Computed values

[DFT (r2SCAN)] orthorhombic La1 O4 W1 (space group Cmmm, #65) (remark: doubtful: a missing or small moment may come from starting with too little spin, or none): computed band gap = 0.0 eV
[MN15-L] Cd3ZnS3Te (space group Pm), -0.5% biaxial strain in the (010) plane: computed smallest direct gap = 1.315 eV